Calculated properties

formula	symmetry	functional	remark	result
CsGdO₂	R-3m, no. 166	DFT-r2SCAN	-	mean atomic spin moment of gadolinium including its induced spin density 7 Bohr magnetons
C₂Fe₂La	Fddd, no. 70	DFT-r2SCAN	With all its spins parallel, the crystal lies 2.3 meV per spin above this order in r2SCAN, which is far less than in the model. So its spins don't follow the model, and none of these values can be relied on	mean atomic spin moment of iron including its induced spin density 0.90 Bohr magnetons
Dy₃GaNiS₇	P6₃, no. 173	DFT-r2SCAN	-	mean atomic spin moment of nickel including its induced spin density 1.91 Bohr magnetons
Pb2CeCrO6	P21/c	r2SCAN+U	-	mean atomic spin moment of chromium including its induced spin density 2 Bohr magnetons
La2CoSnO6	C2/m	r2SCAN+U	-	mean atomic spin moment of cobalt including its induced spin density 3 Bohr magnetons
Na4Mn2O5	Fddd	DFT-r2SCAN	-	mean atomic spin moment of manganese including its induced spin density 3.83 Bohr magnetons
Mn(PF6)2	P-1	r2SCAN+U+rVV10	-	mean atomic spin moment of manganese including its induced spin density 5 Bohr magnetons
BaMnO₆Te	P312, no. 149	r2SCAN+U	-	mean atomic spin moment of manganese including its induced spin density 3 Bohr magnetons
YV2Ir2	I4/mmm	DFT-r2SCAN	With all its spins parallel, the crystal lies 7.7 meV per spin above this order in r2SCAN, which is far less than in the model. So its spins don't follow the model, and none of these values can be relied on	mean atomic spin moment of vanadium including its induced spin density 0.59 Bohr magnetons
CaLaMnO₆Ti	Pc, no. 7	r2SCAN+U	-	mean atomic spin moment of manganese including its induced spin density 4 Bohr magnetons
O₈P₂PbRu	C2/m, no. 12	DFT-r2SCAN	-	mean atomic spin moment of ruthenium including its induced spin density 2 Bohr magnetons
AlCrO₆Sb	P4₂nm, no. 102	r2SCAN+U	-	mean atomic spin moment of chromium including its induced spin density 2 Bohr magnetons